PBE0-D3(BJ)//ωB97X-D3(BJ) run on the gas-phase dissociative ionization e⁻ + SnEt2Cl2 → SnEt2Cl + Cl⁺ + 2 e⁻ (remark: not checked against measurements) finished: thermochemical threshold at 0 K = 16.99 eV
ωB97M-V/SMD//B3LYP-D4 with 12 explicit outer waters run on aqueous equilibrium [Y(H2O)8]³⁺ + C6H5O7³⁻ ⇌ [Y(C6H5O7)(H2O)5] + 3 H2O, ligand, in any protonation state: citrate (remark: this method missed its lab check; the method's mean absolute error on like measurements is 1.8 log units) finished: log10 of the association constant at 25 °C = 12.5, standard Gibbs free energy of reaction at 25 °C = -71.2 kJ/mol